Computed values

Within PBEsol, the neutral germanium vacancy (V_Ge) in Ti6Ge2Si (P31m, #157) (54-atom supercell) is found to have a density of states within about 0.4 eV of the Fermi level of 0.800 states/eV per atom.
Within vdW-DF-cx, Hf4Co7Ge6 (Im-3m) is found to have a density of states within about 0.4 eV of the Fermi level of 0.523 states/eV per atom.
Within v2-sregTM, Rh3Co2Al5 (P2/m, #10) is found to have a density of states within about 0.4 eV of the Fermi level of 0.381 states/eV per atom.
The neutral vanadium vacancy (Vac_V) in a sheet of TiV2Se6 (27-atom supercell) was studied in PBEsol, where its density of states within about 0.4 eV of the Fermi level equals 0.535 states/eV per atom, its net spin moment of the cell equals 0.000 μB and its largest spin moment on one atom equals 0.000 μB.
A neutral Zr-on-Ca antisite in Ca2ZrPd9 (P4/mmm) (24-atom cell) was studied in r2SCAN+SOC, where its density of states within about 0.4 eV of the Fermi level equals 0.534 states/eV per atom.
Nb10Mo (C2/m, #12) was studied in r2SCAN+SOC, where its density of states within about 0.4 eV of the Fermi level equals 1.261 states/eV per atom.
Within HSE06, rhenium substituting for manganese (Re_Mn) in Y2MnNi4P3 (P-4m2, #115) (1 out of 4) is found to have a density of states within about 0.4 eV of the Fermi level of 0.373 states/eV per atom, a spin polarisation near the Fermi level of 4.68 %, a net spin moment of the cell of 13.39 μB and a largest spin moment on one atom of 4.097 μB.
Within SG4, niobium substituting for hafnium (Nb_Hf) in HfCu2 (I4/mmm, #139) (1 out of 9) is found to have a density of states within about 0.4 eV of the Fermi level of 0.469 states/eV per atom.